Simulation summary

Bi1 Na2 O6 Pa1 [R3]; HSE06; calculated electronic band gap 3.15 eV
CuCoCl3 [C2/m]; HSE06; calculated electronic band gap 2.68 eV
Ba2Ag5Au12 [R-3m]; r²SCAN; calculated electronic band gap 0.00 eV
Ge1 Mg1 Te2 [R-3m]; HSE06; calculated electronic band gap 0.63 eV
C8H6N4O2 [P21/c]; HSE06; calculated electronic band gap 4.15 eV
Ca1 O1 Se1 Zn1 [Cmc21]; HSE06; calculated electronic band gap 3.21 eV
CoMoO3(SeO3)·H2O [P-1]; HSE06; calculated electronic band gap 3.35 eV
ScRhTe [F-43m]; HSE06; calculated electronic band gap 0.99 eV
SnGeS4 [C2/m]; HSE06; calculated electronic band gap 1.79 eV
Br6 Cl2 Fe2 Pd1 [P-3]; HSE06; calculated electronic band gap 2.06 eV
F1 Fe1 I6 Na4 [F-43m]; HSE06; calculated electronic band gap 1.79 eV
Cl2 F2 Ni1 [P4/mbm]; HSE06; calculated electronic band gap 2.98 eV